gas-phase reaction Zr(N(CH3)2)4 + cyclo[NHSiH2NHSiH2] → Zr(cyclo[NSiH2NHSiH2])(N(CH3)2)3 + HN(CH3)2, second reactant: a molecular model of a silazane ring of two Si; surface modeled: silicon nitride
functional: PW6B95-D3(BJ)//ωB97X-D3(BJ)
remark: not checked against measurements; a structure keeps a stray imaginary mode
activation enthalpy ΔH‡ at 298 K for the singlet pathway from isolated reactants: -7.5 kJ/mol

gas-phase reaction Ga(acac) + H2O → Ga(OH) + Hacac, acac: acetylacetonato
functional: CCSD(T)//ωB97M-V
remark: not checked against measurements; the saddle lies below the separated products; the barrier from the reactants' complex may be much higher
Δ‡H (one step, 298 K, from separated reactants): 20.9 kJ/mol

gas-phase reaction Ti(OiPr)4 + SiH4 → TiH(OiPr)3 + SiH3(OiPr)
functional: ωB97M(2)//PBE0-D3(BJ)
remark: not checked against measurements; the saddle lies below the separated products; a lower saddle may have been missed
Δ‡H (one step, 298 K, from separated reactants): 52.7 kJ/mol

bimolecular oxidative-addition reaction between RhCl(CO)(g) and HCl(g) producing RhHCl2(CO)(g)
functional: CCSD(T)//ωB97X-D3(BJ)
remark: the same calculation in ωB97M-V missed its lab check on activation energies; its basis overbinds saddles with such heavy atoms, so the barrier is probably too low
transition-state enthalpy relative to the separated reactants at 298 K for the triplet pathway: 36.0 kJ/mol

the gas-phase abstraction Mo(N(CH3)2)4 + OH → Mo(CH3NCH2)(N(CH3)2)3 + H2O
functional: PW6B95-D3(BJ)//ωB97X-D3(BJ)
remark: the same calculation in ωB97M-V missed its lab check on activation energies; spin-contaminated; part of the path wasn't followed, so the barrier may be higher
Δ‡H at 298 K (doublet PES, referenced to separated reactants): -156.0 kJ/mol

gas-phase reaction GeH3(OEt) → GeH2 + EtOH
functional: PBE0-D3(BJ)
remark: not checked against measurements
single-step enthalpy barrier at 298 K: 223.4 kJ/mol
single-step entropy of the transition state relative to the reactants at 298 K and 1 bar: 5 J/(mol K)

gas-phase reaction Al(Me-amd)I2 → Al(CH3)I2 + CH3NCNCH3, Me-amd: N,N'-dimethylacetamidinate
functional: r²SCAN-D4//PBE0-D3(BJ)
remark: the same calculation in ωB97M-V missed its lab check on main-group barriers; the saddle lies below the separated products; a bond opens before this saddle, over an unknown barrier
single-step activation enthalpy at 298 K: 235.6 kJ/mol

gas-phase reaction AlH2(iPr-amd) → AlH2(CH3) + CH3CH(CH3)NCNCH(CH3)CH3, iPr-amd: N,N'-diisopropylacetamidinate
functional: r²SCAN+rVV10//PBE0-D3(BJ)
remark: the same calculation in ωB97M-V missed its lab check on main-group barriers; the saddle lies below the separated products; a bond opens before this saddle, over an unknown barrier
single-step activation enthalpy at 298 K: 230.3 kJ/mol

the gas-phase reaction BH2(NiPr2) → BH + HNiPr2
functional: r²SCAN-D4//PBE0-D3(BJ)
remark: not checked against measurements; the saddle lies below the separated products; the program warned about an electronic state
single-step enthalpy barrier at 298 K: 426.7 kJ/mol

reaction of RhCl(CO)2 with HCOOH to form Rh(HCOO)(CO)2 and HCl in the gas phase
functional: CCSD(T)//ωB97X-D3(BJ)
remark: the same calculation in ωB97M-V missed its lab check on activation energies; its basis overbinds saddles with such heavy atoms, so the barrier is probably too low
activation enthalpy ΔH‡ at 298 K for the singlet pathway from isolated reactants: -37.4 kJ/mol

gas-phase reaction Al(C2H5)2I → AlH(C2H5)I + C2H4
functional: RPBE//PBE0-D3(BJ)
remark: the same calculation in ωB97M-V missed its lab check on main-group barriers
single-step activation enthalpy at 298 K: 122.4 kJ/mol

gas-phase reaction GaCl2(OtBu) → GaCl2(OH) + Me2C=CH2
functional: ωB97M-V//PBE0-D3(BJ)
remark: not checked against measurements
single-step enthalpy barrier at 298 K: 226.0 kJ/mol
GTS − G_reactants at 298 K and 1 bar, single step: 220 kJ/mol
GTS − G_reactants at 500 K and 1 bar, single step: 217 kJ/mol
GTS − G_reactants at 700 K and 1 bar, single step: 213 kJ/mol

gas-phase ligand exchange MoH2Cp2 + BCl3 → MoHCp2Cl + BHCl2
functional: r²SCAN-D4//ωB97X-D3(BJ)
remark: not checked against measurements
activation enthalpy ΔH‡ at 298 K for the singlet pathway from isolated reactants: 36.8 kJ/mol

gas-phase reaction Cr(acac)3 + NH3 → Cr(NH2)(acac)2 + Hacac, acac: acetylacetonato
functional: PBE0-D3(BJ)
remark: not checked against measurements; the saddle lies below the separated products; the barrier from the reactants' complex may be much higher
Δ‡H (one step, 298 K, from separated reactants): 127.2 kJ/mol
activation entropy at 298 K and 1 bar for a single step, relative to separated reactants: -133 J/(mol K)

homogeneous gas-phase silylation step BCl3 + Si2Cl6 → BCl2SiCl3 + SiCl4
functional: r²SCAN-D4//ωB97X-D3(BJ)
remark: not checked against measurements
activation enthalpy ΔH‡ at 298 K for the singlet pathway from isolated reactants: 235.2 kJ/mol

gas-phase reaction Al(CH3)2Cp → Al(CH2)Cp + CH4
functional: optB88-vdW//PBE0-D3(BJ)
remark: the same calculation in ωB97M-V missed its lab check on main-group barriers
single-step activation enthalpy at 298 K: 283.7 kJ/mol

the gas-phase reaction BEt3 + NH3 → BEt2(NH2) + C2H6
functional: ωB97M-V//PBE0-D3(BJ)
remark: not checked against measurements; the barrier from the reactants' complex may be much higher
Δ‡H (one step, 298 K, from separated reactants): 91.3 kJ/mol
Δ‡G (one step, 298 K, 1 bar, from separated reactants): 138 kJ/mol
Δ‡G (one step, 500 K, 1 bar, from separated reactants): 169 kJ/mol
Δ‡G (one step, 700 K, 1 bar, from separated reactants): 199 kJ/mol

the gas-phase reaction Al(CH3CH(CH3)O)(N(CH3)2)2 → Al(CH3CH(CH2)O)(N(CH3)2) + HN(CH3)2
functional: ωB97M(2)//PBE0-D3(BJ)
remark: the same calculation in ωB97M-V missed its lab check on main-group barriers; the saddle lies below the separated products
single-step activation enthalpy at 298 K: 164.4 kJ/mol

the gas-phase reaction Al(C2H5)2(CH3) → AlH(C2H5)(CH3) + C2H4
functional: ωB97M-V//PBE0-D3(BJ)
remark: this method missed its lab check on main-group barriers
single-step activation enthalpy at 298 K: 126.6 kJ/mol

gas-phase reaction Ga(NMe2)3 + H2S → Ga(NMe2)2(SH) + HNMe2
functional: ωB97M-V//PBE0-D3(BJ)
remark: not checked against measurements; the reactants first form a complex; the barrier from the reactants' complex may be much higher
Δ‡H (one step, 298 K, from separated reactants): -1.1 kJ/mol
Δ‡G (one step, 298 K, 1 bar, from separated reactants): 45 kJ/mol
Δ‡G (one step, 500 K, 1 bar, from separated reactants): 76 kJ/mol
Δ‡G (one step, 700 K, 1 bar, from separated reactants): 107 kJ/mol

gas-phase reaction BBr3 + NH3 → BBr2(NH2) + HBr
functional: ωB97M-V//PBE0-D3(BJ)
remark: not checked against measurements; the barrier from the reactants' complex may be much higher
Δ‡H (one step, 298 K, from separated reactants): 0.7 kJ/mol
Δ‡G (one step, 298 K, 1 bar, from separated reactants): 44 kJ/mol
Δ‡G (one step, 500 K, 1 bar, from separated reactants): 74 kJ/mol
Δ‡G (one step, 700 K, 1 bar, from separated reactants): 105 kJ/mol

the gas-phase reaction Mo(cyclo[CH2CHCHCHCHCHCH])(CO)2 + cyclo[NHSiH2NHSiH2] → MoH(cyclo[CH2CHCHCHCHCHCH])(cyclo[NSiH2NHSiH2])(CO)2, second reactant: a molecular model of a silazane ring of two Si; surface modeled: silicon nitride
functional: PW6B95-D3(BJ)//ωB97X-D3(BJ)
remark: not checked against measurements; a structure keeps a stray imaginary mode
activation enthalpy ΔH‡ at 298 K for the singlet pathway from isolated reactants: 8.3 kJ/mol

the gas-phase reaction Rh(MeCp)(C2H4)2 + H2 → RhH(C2H4)2 + MeCpH
functional: CCSD(T)//PBE0-D3(BJ)
remark: not checked against measurements; the saddle lies below the separated products; oxidative addition wasn't searched
Δ‡H (one step, 298 K, from separated reactants): 178.5 kJ/mol

gas-phase reaction YCp3 + NH3 → YCp2(NH2) + CpH
functional: ωB97M-V//PBE0-D3(BJ)
remark: not checked against measurements; the saddle lies below the separated products; the barrier from the reactants' complex may be much higher
Δ‡H (one step, 298 K, from separated reactants): 68.8 kJ/mol
Δ‡G (one step, 298 K, 1 bar, from separated reactants): 109 kJ/mol
Δ‡G (one step, 500 K, 1 bar, from separated reactants): 137 kJ/mol
Δ‡G (one step, 700 K, 1 bar, from separated reactants): 165 kJ/mol

gas-phase reaction SbH3 + NH3 → SbH2(NH2) + H2
functional: ωB97M(2)//PBE0-D3(BJ)
remark: not checked against measurements; the barrier from the reactants' complex may be much higher
Δ‡H (one step, 298 K, from separated reactants): 189.9 kJ/mol

gas-phase ligand exchange Pt(MeCp)(CH3)3 + SiH2Cl2 → Pt(MeCp)(CH3)2Cl + SiH2ClCH3
functional: ωB97M-V//ωB97X-D3(BJ)
remark: not checked against measurements; part of the path wasn't followed, so the barrier may be higher
activation enthalpy ΔH‡ at 298 K for the singlet pathway from isolated reactants: 155.2 kJ/mol

gas-phase reaction Mo(N(CH3)2)4 → MoH(N(CH3)2)3 + CH3NCH2
functional: optB88-vdW//PBE0-D3(BJ)
remark: the same calculation in ωB97M-V missed its lab check on main-group barriers; the saddle lies below the separated products; the products need a change of spin
single-step activation enthalpy at 298 K: 87.6 kJ/mol

gas-phase reaction Al(CH3CH(CH3)O)(CH3)2 + Si(CH3)(OSiH3)3 → Al(CH3)3 + Si(OSiH3)3(OCH(CH3)2), second reactant: a molecular model of a methyl; surface modeled: a low-k organosilicate
functional: r²SCAN-D4//ωB97X-D3(BJ)
remark: not checked against measurements; another of the model's groups binds in the highest saddle, which may lie too low
activation enthalpy ΔH‡ at 298 K for the singlet pathway from isolated reactants: 44.7 kJ/mol

gas-phase reaction GaH2(NHMe) → GaH3 + HN=CH2
functional: ωB97M(2)//PBE0-D3(BJ)
remark: not checked against measurements
single-step enthalpy barrier at 298 K: 163.9 kJ/mol

gas-phase ligand-exchange reaction SiH2I2 + AlCl3 → SiHClI2 + AlHCl2
functional: r²SCAN-D4//ωB97X-D3(BJ)
remark: not checked against measurements; the saddle lies below the separated products
activation enthalpy ΔH‡ at 298 K for the singlet pathway from isolated reactants: 56.8 kJ/mol

the gas-phase ligand exchange MoO2Br2 + Si2H6 → MoH(O)2Br + SiH3SiH2Br
functional: r²SCAN-D4//ωB97X-D3(BJ)
remark: not checked against measurements
activation enthalpy ΔH‡ at 298 K for the singlet pathway from isolated reactants: 108.6 kJ/mol

the gas-phase reaction Sb(NMe2)3 + HF → SbF(NMe2)2 + HNMe2
functional: CCSD(T)//PBE0-D3(BJ)
remark: not checked against measurements; the reactants first form a complex; the barrier from the reactants' complex may be much higher
Δ‡H (one step, 298 K, from separated reactants): -35.9 kJ/mol